According to GGA-PBEsol, Cu6GeGa [Pmm2] (on the lattice of Cu6SnGa) has a mean distance to the nearest neighbour of 2.610 Å and a mean distance from the Ge site to its 12 nearest neighbours of 2.639 Å.
According to RPBE, orthorhombic tridymite (SiO2) [C2221, #20] (remark: doubtful: it includes the strain energy of another functional's geometry) has a formation energy of -2.66 eV/atom. When SiO2 (α-tridymite) is measured, the formation enthalpy is -909.06 kJ/mol (298 K).
At the GGA-PBEsol level, In2AlAs3 [P3m1, #156] shows a calculated band gap of 0.17 eV.
According to GGA-PBEsol, RhPt [R-3m, #166] (+3.38% shear deformation between [0001] and [11-20]) has a density of states within about 0.2 eV of the Fermi level of 1.687 states/eV per atom, a mean Fermi velocity of 4.314 10⁵ m/s, an energy relative to the unstrained cell of 6.174 meV/atom and a shear stress of 4.070 GPa.
According to GGA-PBE, NiSe [P63/mmc, #194] (with the lattice vectors of NiS) has a magnetic moment of 0.00 μB/atom.
According to HSE06@PBE, ordered Na0.5Li0.5Cl [Amm2, #38] has a calculated smallest direct gap of 6.405 eV.
At the HSE03 level, a 2D sheet of HfS2 shows an ionization potential of 6.89 eV.
At the EAM (force field) level, FeCo7 [Cmm2, #35] ([010] axis strained uniaxially by +2%) shows a volume of 11.3 Å³/atom.
According to GGA-PBEsol, CSn3 [Pm] has a density of 6.249 g/cm³, a mean distance to the nearest neighbour of 2.338 Å, a lattice constant a of 7.885 Å, a lattice constant b of 3.431 Å, a lattice constant c of 10.97 Å and a β of the conventional cell of 98.56 °.
According to DFT-LDA, CoNi2Cu [P2/m, #10] (-3.6% (010) biaxial strain, out-of-plane dimension fixed) has a density of states within about 0.2 eV of the Fermi level of 1.218 states/eV per atom, a mean Fermi velocity of 2.495 10⁵ m/s, a spin polarisation near the Fermi level of -71.92 % and a largest spin moment on one atom of 1.605 μB.
According to PET-OMat-S (machine-learned potential), In2Ga2P3Bi [Cm, #8] has a lowest optical phonon at the zone centre (negative if imaginary) of 35.10 cm⁻¹.
According to PET-OMat-S (machine-learned potential), Sn6C5 [C2/m, #12] (+6.75% shear deformation between [010] and [001]) has an energy relative to the unstrained cell of 14.37 meV/atom and a shear stress of 4.356 GPa.